First-principles data

- Tl2PmTbSe4 (P2/m): r²SCAN+rVV10 average atomic basin volume of thallium from Bader analysis 30.7 Å3, average atomic basin volume of promethium from Bader analysis 19.2 Å3, average atomic basin volume of terbium from Bader analysis 17.2 Å3, average atomic basin volume of selenium from Bader analysis 34.1 Å3
- ScHf (P-6m2, #187): r2SCAN ρλ along the worst axis 13.9 ×10⁻¹⁶ Ω m², spin polarisation of the current -17 %
- Sc5IrAu2 (Pbam, #55): r2SCAN CIELAB lightness 75, CIE 1976 a* coordinate 0.00, CIELAB b* (+ yellow, − blue) 9, C* (CIELAB color) 9
- Ni6Rh2Zn (C2/m, #12): r2SCAN average atomic basin volume of nickel from Bader analysis 10.8 Å3, average atomic basin volume of rhodium from Bader analysis 14.8 Å3, average atomic basin volume of zinc from Bader analysis 10.4 Å3
- BaRh2Ge4S6 (Pbca): r2SCAN E_f -0.88 eV per atom
- cesium hexachlorobismuthate(III) (Cs3BiCl6) (C2/c, #15): r²SCAN+rVV10 electron band mass 1.20 m_e
- KSbO3-type Bi3Ru3O11: HSE06 calculated smallest valence-to-conduction band separation at the same k-point 0.53 eV
- half-Heusler ZrNiBi: r2SCAN unscreened free-electron (Drude) plasma energy 4.22 eV, position of the lowest plasmon resonance 16.23 eV, solar absorptivity of the opaque material 55 %, visible light transmittance of a 10 nm film 24 %, average interband dielectric loss factor ε″ over the 800–2500 nm band 7.0
- MgPt9Al2 (P4/mmm, #123): r2SCAN real part of the relative permittivity at 633 nm 7.9, imaginary relative permittivity (2nk) at 633 nm 30
- LiCaBi (Pnma, #62): r²SCAN shifted to the HSE06 gap + SOC calculated optical absorption onset relative to Eg 0.65 eV, direct optical absorption onset E_onset at 10 μm⁻¹ 1.80 eV, optical absorption coefficient for vertical transitions at a wavelength of 589 nm 19 per μm, ideal solar cell efficiency η (thickness L = 0.5 μm, direct absorption) 10.4 %
- Au2AgAl (P4/mmm): r2SCAN average interband dielectric loss factor ε″ over the 800–2500 nm band 36
- Ca2Ir2ZnAl (Ibam, #72): r2SCAN calculated SOC-corrected band gap 0.00 eV
- erbium rhodium boride (ErRh4B4) (I4_1/acd, #142): r2SCAN real part of the relative permittivity at 633 nm 3.8, imaginary relative permittivity (2nk) at 633 nm 21
- GeTa(PO4)3 (R3c, #161): r2SCAN energy above the ground-state hull 0.0 meV/atom, cohesive energy 5.75 eV per atom, mass per unit volume 3.98 g/cm3, ΔEf with SOC -2.445 eV per atom
- V3SeI3Br4 (P1): r²SCAN+U+rVV10 magnetic moment per atom 0.55 μB/atom
- CrAu3 (Pmmn): r2SCAN ħω_p 3.64 eV, Fermi velocity vF (rms) 5.69 ×10⁵ m/s, ρ0 × λ 22.6 ×10⁻¹⁶ Ω m², smallest principal plasma frequency 3.37 eV, largest principal plasma frequency 3.94 eV, ρ × λ (best axis) 19.5 ×10⁻¹⁶ Ω m²